## HfSnSe2S2, freestanding sheet
HSE06 results
remark: doubtful: it includes the strain energy of another functional's geometry
energy of mixing from HfSnSe4 and HfSnS4 as such sheets: 3.870 meV/atom

## Hf2Sn2Se5S3, freestanding sheet
PET-OMat-S (machine-learned potential) results
energy of mixing from HfSnSe4 and HfSnS4 as such sheets: -3.021 meV/atom